Calculated properties

## tetragonal VMnGa [No. 107]
DFT-PBEsol results
near-Fermi-level density of states (DOS, window half-width ≈ 0.2 eV): 1.047 states/eV per atom
average band velocity magnitude at EF: 2.094 10⁵ m/s
modulus of rigidity (Hill average): 93.79 GPa
Hill Young's modulus EH: 243.4 GPa
elastic stiffness c11: 318.0 GPa
elastic stiffness c12: 154.3 GPa

## orthorhombic ordered PbHgS1.5Te0.5 [No. 38]
DFT-HSE06 results
formation enthalpy: -0.3 eV/atom

## tetragonal Co4CuIn5 [No. 123]
DFT-HSE06 results
remark: doubtful: it includes the strain energy of another functional's geometry
formation enthalpy: 0.1 eV/atom

## tetragonal Nb9AsO25 [No. 85], -3% [110] uniaxial strain
DFT-r2SCAN results
volume per atom: 13 Å³/atom

## tetragonal MnCdAl2 [No. 139]
DFT-r2SCAN results
magnetic moment per atom: 0.0 μ_B/atom

## rhombohedral NaYSSe [No. 160], sheared by +3% between the [0001] and [1-100] axes
DFT (LDA) results
onset energy of strong light absorption (abs. coeff. 10/μm): 2.769 eV
optical reflectance for 589 nm light: 24.02 %
refractive index at 589 nm: 2.922
589 nm extinction coefficient: 0.000
refractive index at 193 nm: 2.051
193 nm extinction coefficient: 2.068

## trigonal ordered Cd0.375Zn0.625S0.75Te0.25 [No. 156]
vdW-DF2 results
conduction-band effective mass: 0.11 m₀

## monoclinic SnBiS [No. 12], external pressure of 1.5 GPa
r2SCAN+rVV10 results
longest center-to-vertex distance in the Sn coordination polyhedron: 2.428 Å
volumetric change: -4.350 %

## L12 Ni3Sn [No. 221], ε_biax = +1% in the (001) plane
HSEsol results
remark: doubtful: the average over energy may be far from the value at the Fermi level itself, and can even change the other way
near-Fermi-level density of states (DOS, window half-width ≈ 0.2 eV): 0.372 states/eV per atom

## orthorhombic VCoSi [No. 62], ε_biax = +2% in the (010) plane
DFT-r2SCAN results
near-Fermi-level density of states (DOS, window half-width ≈ 0.4 eV): 0.631 states/eV per atom
half-trace of the in-plane stress tensor (compression negative): 5.979 GPa

## orthorhombic Cu2PbTe3 [No. 44], external pressure of 2 GPa
WC results
volume per atom: 29 Å³/atom

## tetragonal ZnNi3 [No. 139]
DFT-PBEsol results
volume per atom: 11 Å³/atom

## orthorhombic Sr4Co5Pd3Sn2Ge6 [No. 42]
DFT-HSE06 results
remark: doubtful
magnetic moment per atom: 0.4 μ_B/atom

## hexagonal ErAgPb [No. 189]
WC results
calculated Eg: 0.0 eV

## trigonal silver aluminum sulfide [No. 156], -1% [11-20] uniaxial strain
AM05 results
E_strain: 0.637 meV per atom
longitudinal stress in uniaxial tension (+) or compression (−): -1.101 GPa

## orthorhombic SnSb3 [No. 25]
DFT-r2SCAN results
formation enthalpy: 0.0 eV/atom